HSE06 on r2SCAN geometries gives an additional lanthanum atom in the amorphous GeO2 matrix (charge state q = +1, electron chemical potential at midgap, average over the cells' most stable sites) (remark: not checked against measurements; a learned potential made the glass) a solution energy relative to a free lanthanum atom of -10.54 eV. DFT (r2SCAN) predicts that an indium-on-titanium substitution in SiTi [Pnma] (chemical-potential range limited by precipitation of the pure elements or by vacancies forming spontaneously, without other compounds as competing phases) (remark: not checked against measurements) has a defect formation energy of dissolved In, Ti-rich chemical potentials, bulk In reference of 4.28 eV and a defect formation energy of dissolved In, Si-rich chemical potentials, bulk In reference of 2.67 eV. r2SCAN on r2SCAN+rVV10 geometries predicts that one CH4 molecule in amorphous GeS2 (at one cell's lowest site, centred 3.13 Å from the nearest atom of the undisturbed glass, closest contact H to S 2.91 Å) (remark: not checked against measurements; a learned potential made the glass) has an E(host + dissolved gas) − E(host) − E(free gas) of 0.04 eV. DFT (r2SCAN) predicts that a gold-on-vanadium substitution in NV2 [P-31m] (chemical-potential range limited by precipitation of the pure elements or by vacancies forming spontaneously, without other compounds as competing phases) (remark: not checked against measurements) has a defect formation energy of dissolved Au, V-rich chemical potentials, bulk Au reference of 4.50 eV and a defect formation energy of dissolved Au, N-rich chemical potentials, bulk Au reference of 2.85 eV. r2SCAN+rVV10 gives one triplet O2 molecule in boron-doped amorphous silica (4 B per 15 Si, Si30B8O72 supercell) (most stable location in one simulation box, center-to-nearest-atom distance in undisturbed glass: 3.15 Å, shortest O···O contact: 3.18 Å) (remark: not checked against measurements; the glass is a bond-switching model; the search can miss sites where the gas takes an electron or reacts) an E(host + dissolved gas) − E(host) − E(free gas) of -0.30 eV and a zero-point correction to the dissolution energy of 0.01 eV. RPBE on r2SCAN geometries predicts that a copper-on-tantalum substitution in N3Ta4 [I4/mmm] (vacancy-ordered rock-salt structure, lowest-energy inequivalent site) (remark: not checked against measurements) has a heat of solution of copper (references: bulk Cu and bulk Ta) of 1.51 eV. DFT (r2SCAN) gives a sulfur interstitial in O2Ru [P4_2/mnm] (lowest-energy S interstitial, CN = 3 O, off-lattice displacement of host Ru, S referenced to gas-phase S2) (remark: not checked against measurements; run without spin, though r2SCAN would give the crystal moments) an E_sol (no ZPE) of 2.83 eV and a zero-point-corrected energy of solution ΔE_sol of 2.92 eV. RPBE on r2SCAN geometries predicts that Na on Si's site in Pd2Si [P-62m] (the lowest of the inequivalent sites, rich limits set by the pure elements or spontaneous vacancies, ignoring other compounds) (remark: not checked against measurements) has a defect formation energy of dissolved Na, Pd-rich chemical potentials, bulk Na reference of -0.25 eV and a defect formation energy of dissolved Na, Si-rich chemical potentials, bulk Na reference of 1.73 eV.